According to G0W0 from r2SCAN, LiGe3AsTe5 (space group R3m, no. 160) (atoms: as cut) has a calculated QP gap at the G0W0 level of 0.85 eV.